[r2SCAN+rVV10] OSiMe3- and OH-terminated amorphous SiO2 (2.1 and 2.1 per nm², respectively), surface Si atom (bonded to O and 2 C, and to O of the adsorbate; 1.7 Å below the adsorbate-free surface's top heavy atom) beside reacted atomic O (turned into CH3O (with CH3 from the slab, on Si)), adsorbate coverage of 0.69 per nm² (remark: one small patch, and a learned potential made the glass; the surface is metastable, as it has a lower form; other products may be lower): interatomic distance between bonded Si and O atoms = 1.65 Å, min. Si-C bond distance = 1.85 Å, max. Si-C bond distance = 1.86 Å, interatomic distance of the Si-O bond (substrate to adsorbate) = 1.64 Å